DFT results

Task: estimate the CCSD(T)//ωB97X-D3(BJ) result for the gas-phase dissociative ionization e⁻ + Ga(OMe) → Ga⁺ + OCH3 + 2 e⁻ (remark: not checked against measurements).
Answer: thermochemical threshold energy at 0 K 10.12 eV

Q: What does HSE06 on r2SCAN geometries give for an O atom (neighbours Ga at 1.85 Å (which has 3 O), Zn at 2.13 Å (5 O), Zn at 2.14 Å (5 O), In at 2.26 Å (5 O); 2.87 Å from the defect) at an O vacancy (charge +1; the missing O was bonded to 2 In, 1 Ga and 1 Zn; nearest metals Ga at 1.8 Å, Zn at 1.9 Å, In at 2.7 Å, In at 2.7 Å and Zn at 3.3 Å) in amorphous In-Ga-Zn-O (In:Ga:Zn = 2:1:2) (remark: not checked against measurements; a learned potential made the glass; this form is never the stable one in HSE06)?
A: The isotropic ¹⁷O hyperfine coupling is -31.8 MHz, the principal ¹⁷O hyperfine value (smallest in size) is -23.4 MHz, the principal ¹⁷O hyperfine value (middle in size) is -23.5 MHz and the principal ¹⁷O hyperfine value (largest in size) is -48.4 MHz.

Task: estimate the r2SCAN result for V on In's site in zinc-blende InP [F-43m] (neutral, 2 unpaired electrons).
Answer: on-site force constant of V (in any direction) 11.3 eV/Å²

Task: estimate the ωB97X-D3(BJ) result for gaseous GeCl2(NH2) (name: amidodichlorogermanium).
Answer: Ge-Cl distance (center to ligand) 2.157 Å, Ge-N distance 1.826 Å, Cl-Ge-Cl angle 110 degrees, smallest Cl-Ge-N angle 105 degrees and largest Cl-Ge-N angle 106 degrees